AgMg2InS4 (Cm) by r2SCAN+rVV10 -> average sound velocity vm 2.41 km/s, longitudinal sound velocity along the fastest direction 4.89 km/s, speed of the slowest acoustic mode in its slowest direction 2.00 km/s, characteristic acoustic impedance of the polycrystalline material 16.7 MRayl, Cahill–Watson–Pohl κL,min at T = 300 K 0.57 W/mK
cubic Ti2MoIr (Fm-3m), (311) face by DFT-r2SCAN -> surface energy γ 2.7 J/m²
monoclinic Sc2Ti2O7 (C2/m) by DFT-HSE06 -> magnetic moment 0.0 μB/atom
NdCu4Hg (F-43m) by DFT-r2SCAN -> enthalpy of formation -0.2 eV atom⁻¹
monoclinic Al(NO3)3·6H2O (C2/c) by DFT-HSE06 -> magnetic moment 0.0 μB/atom
BaYCd4 (P6/mmm) by linear response in r2SCAN -> EPC constant λ calculated with r2SCAN 0.51
NaCl-type thorium nitride by DFT-r2SCAN -> enthalpy of formation -1.7 eV atom⁻¹; vs experiment: formation enthalpy -93.5 kcal/mol (single crystal, 298 K)
η-Hf3N2 by DFT-r2SCAN -> average volume per atom 14 Å3/atom
monoclinic Mg2Si2Sb3P (C2) by DFT-HSE06 -> calculated smallest valence-to-conduction band separation at the same k-point 1.39 eV
monoclinic LiGaSn2Se6 (Cc) by HSEsol -> calculated smallest valence-to-conduction band separation at the same k-point 2.36 eV, calculated Eg^SOC 2.28 eV, crystallographic density Dx 4.49 g/cm³, E_compound − E_competing phases 44 meV/atom
tetragonal FeNi15Zn4 (P4/mmm) by DFT-r2SCAN -> enthalpy of formation -0.1 eV atom⁻¹
hexagonal Sr(SH)Br (P63mc) by r2SCAN+rVV10 -> crystallographic density Dx 3.22 g/cm³, E_compound − E_competing phases 38 meV/atom, cohesive energy (E_coh) 3.77 eV atom⁻¹
MgAl2O4 spinel (Fd-3m) by r2SCAN+U -> crystallographic density Dx 3.58 g/cm³, E_compound − E_competing phases -41 meV/atom; vs experiment: density 3.6 g/cm³
monoclinic Li5Mg2Ag5 (C2/m), (311) face by DFT-r2SCAN -> surface energy γ 0.8 J/m²
monoclinic Al2V2O7 (C2/c) by r2SCAN+U (remark: the magnetic order is undecided) -> site magnetic moment (max.) 0.77 μB, μ_0M_s 0.19 T, E(lowest non-FM order) − E(FM) 0.0 meV per magnetic atom
tetragonal KSrNb2O6 (P4/mmm), spin-orbit: if heavy by isotropic Eliashberg theory in r2SCAN -> isotropic Eliashberg Tc 0.0 K